DFT results

- tetragonal Pb3Si2C (I-4m2), point defect Pb_Si^{0}, 30-atom simulation cell, with respect to the elemental phases: LDA ΔEf 0.32 eV
- CsAgF3 perovskite: optB86b-vdW density of states within about 0.4 eV of the Fermi energy 0.250 states/eV per atom
- monoclinic RuNiSi2 (P2_1), (001) face, 13.7 Å thick film: SevenNet-l3i5 (machine-learned potential) surface energy per unit area 1.50 J m⁻²
- cubic LiGa3 (Pm-3m), point defect Zr_Li, 1 out of 8: PBEsol density of states within about 0.4 eV of the Fermi energy 0.354 states/eV per atom
- rhombohedral In2AlGaO6 (R3): PBE (remark: doubtful: it includes the strain energy of another functional's geometry) ΔH_mix relative to InAlO3 (R3c) and InGaO3 (R3c) 3.756 meV/atom
- trigonal TiMoS2Se2 (P3m1), point defect F_S (next to 3 Mo), 1 out of 8: LDA (remark: doubtful) density of states within about 0.4 eV of the Fermi energy 0.332 states/eV per atom
- rhombohedral ScZnAlO4 (R3m): PBEsol electron effective mass 0.40 m0
- monoclinic Cu4BiSb3S8 (Pm): PBEsol avg. distance from Bi to its 3 NNs 2.629 Å, avg. distance from Sb to its 3 NNs 2.558 Å